Computed values

Cu substituting for Mo in free-standing monolayer 2H-MoSe2; rev-vdW-DF2 (remark: a lower bound, as the guest's own compounds aren't counted; not checked against measurements); formation energy of the neutral defect, Mo-rich, relative to face-centred cubic Cu: 4.94 eV; formation energy of the neutral defect, Se-rich, relative to face-centred cubic Cu: 3.09 eV
adsorbed Mo atom (Mo_ad) on free-standing monolayer 1T-PtS2; rev-vdW-DF2 (remark: the same atoms are lower as another defect; not checked against measurements); neutral-state formation energy with body-centred cubic molybdenum as the reference phase: 2.95 eV
CH substituting for S in freestanding monolayer 2H-WS2; r2SCAN+rVV10 (remark: a carrier spreads over the cell; a lower bound, as the guest's own compounds aren't counted; not checked against measurements); neutral formation energy, W-rich, with C from graphite and H from H2 gas: 1.29 eV; neutral formation energy, S-rich, with C from graphite and H from H2 gas: 2.56 eV
Mn on Mo's site in free-standing monolayer 2H-MoTe2; hybrid DFT (HSE06) (remark: a hybrid suits the metal reservoir poorly; not checked against measurements); formation energy when neutral (from α-Mn and bcc Mo): 1.22 eV
P substituting for S in free-standing monolayer GaS; rev-vdW-DF2 (remark: a lower bound, as the guest's own compounds aren't counted; not checked against measurements); charge-neutral formation energy, Ga-rich limit, P from black phosphorus: 0.70 eV; charge-neutral formation energy, S-rich limit, P from black phosphorus: 1.98 eV
Re-doped 2H-WSe2 monolayer (free-standing) with Re replacing W and a neighbouring adsorbed H atom; rev-vdW-DF2 (remark: the same atoms are lower as another defect; a lower bound, as the guest's own compounds aren't counted; not checked against measurements); defect formation energy (DFE) at q = 0, W-rich, with Re relative to hcp Re and H relative to H2 gas: 2.48 eV; defect formation energy (DFE) at q = 0, Se-rich, with Re relative to hcp Re and H relative to H2 gas: 1.00 eV
Sn on In's site beside a vacancy of Se in free-standing monolayer InSe; r2SCAN+rVV10 (remark: a lower bound, as the guest's own compounds aren't counted; not checked against measurements); formation enthalpy of the neutral defect, ΔH_f(q = 0), In-rich, Sn chemical potential set by α-Sn: 1.90 eV; formation enthalpy of the neutral defect, ΔH_f(q = 0), Se-rich, Sn chemical potential set by α-Sn: 1.90 eV
single Pt atom adsorbed on a suspended 2H-MoS2 monolayer; hybrid DFT (HSE06) (remark: a hybrid suits the metal reservoir poorly; not checked against measurements); formation energy of the neutral defect relative to bulk fcc Pt: 2.61 eV
Se on Mo's site in free-standing monolayer MoSSe (Janus 2H); hybrid DFT (HSE06) (remark: not checked against measurements); formation energy when neutral (from solid Se and bcc Mo): 6.39 eV
cross-layer V_S–V_S divacancy in free-standing monolayer 1T-SnS2; rev-vdW-DF2 (remark: depends on the cell's size; not checked against measurements); neutral-defect formation energy with μ_S from α-S: 1.99 eV; formation energy at q = 0 under tin-rich conditions: 0.88 eV; formation energy at q = 0 under sulfur-rich conditions: 1.99 eV
Se-site Cl in free-standing 1T-PtSe2 single layer; r2SCAN+rVV10 (remark: a lower bound, as the guest's own compounds aren't counted; not checked against measurements); E_form of the neutral defect, Pt-rich, Cl reference: Cl2 gas: -0.23 eV; E_form of the neutral defect, Se-rich, Cl reference: Cl2 gas: 0.30 eV
substitutional Mg on the B site (Mg_B) in freestanding monolayer h-BN; rev-vdW-DF2 (remark: depends on the cell's size; a lower bound, as the guest's own compounds aren't counted; not checked against measurements); formation enthalpy of the neutral defect, ΔH_f(q = 0), B-rich, Mg chemical potential set by hcp Mg: 5.45 eV; formation enthalpy of the neutral defect, ΔH_f(q = 0), N-rich, Mg chemical potential set by hcp Mg: 2.90 eV
C substituting for Se in free-standing monolayer GaSe; r2SCAN+rVV10 (remark: not checked against measurements); formation energy when neutral (from graphite and solid Se): 4.32 eV
Zn_Sn in free-standing puckered monolayer SnSe; rev-vdW-DF2 (remark: not checked against measurements); formation energy when neutral (from hcp Zn and α-Sn): 0.06 eV